Compound & Space group & Theory & Largest on-site spin moment [μB] \\
\hline
hexagonal Bi5MnLa3 & P63/mcm & PBE & 3.650 \\